First-principles data

## C14H19N (P-1)
r2SCAN+rVV10 shifted to the HSE06 gap results
refractive index at long wavelengths: 1.71
electronic permittivity: 2.94
refractive index at 589 nm: 1.74
birefringence at long wavelengths: 0.179
birefringence at 589 nm: 0.198
Abbe number: 38

## Ag1 Li1 Sc2 Se4 (P2/m)
r2SCAN shifted to the HSE06 gap results
refractive index at long wavelengths: 2.75
electronic permittivity: 7.54
refractive index at 589 nm: 3.07
birefringence at long wavelengths: 0.147
birefringence at 589 nm: 0.274
onset of direct absorption at 1 per μm: 2.57 eV

## Zr2Ni2GaBi (I-42d)
r2SCAN shifted to the HSE06 gap+SOC results
refractive index at long wavelengths: 4.62
electronic permittivity: 21.3
refractive index at 589 nm: 4.62
birefringence at long wavelengths: 0.008
birefringence at 589 nm: 0.263
onset of direct absorption at 1 per μm: 0.87 eV

## SI2O6 (C2/c)
r2SCAN+rVV10 shifted to the HSE06 gap results
refractive index at long wavelengths: 2.16
electronic permittivity: 4.68
refractive index at 589 nm: 2.29
birefringence at long wavelengths: 0.498
birefringence at 589 nm: 0.600
Abbe number: 11